Computed values

Task: estimate the DD-PBE0 on HSE06 geometries result for a defect pair of a Zr atom occupying an Al lattice site and a Be atom occupying an Al lattice site in wurtzite aluminium nitride (charge +1, spin 1/2, about C1 symmetry, nucleus: N with 4 Al at 1.89 to 1.90 Å, 2.87 Å from the atom with the most spin).
Answer: a_iso(¹⁴N) 3.75 MHz, axial part b of the ¹⁴N hyperfine interaction (A∥ = a_iso + 2b) 2.64 MHz, ¹⁴N NQCC 0.18 MHz and site spin magnetisation (Voronoi-cell integration) 0.045 electrons